Computed values

## cubic RuSi [Pm-3m], freestanding 0.48-nm-diameter nanowire oriented along the [110] direction, 6 atoms per unit cell, composition Ru<sub>3</sub>Si<sub>3</sub>
DFT-r2SCAN results
smearing-broadened DOS(E<sub>F</sub>) for an in-gap Fermi level: 0.242 states/(eV atom)